Simulation summary

Q: What does r²SCAN molecular dynamics give for the recoil ejection of SiF from the surface of F-modified Cl-Si(111) (originally one Cl on each top Si, 0.9 F/nm² in place of Cl) (7.732 eV center-of-mass recoil of SiF along the outward normal, with its Si atom 2.07 Å below the highest atom and 3 Si-Si bonds to the substrate, cell area 1.15 nm², T = 0 K, one trajectory)?
A: The restoring force on SiF at 9.38 fs is 3.34 eV/Å, the restoring force on SiF at 19.89 fs is 4.55 eV/Å, the restoring force on SiF at 33.26 fs is 2.84 eV/Å, the restoring force on SiF at 49.62 fs is 0.68 eV/Å, the restoring force on SiF at 67.88 fs is 0.77 eV/Å and the restoring force on SiF at 90.71 fs is 0.58 eV/Å.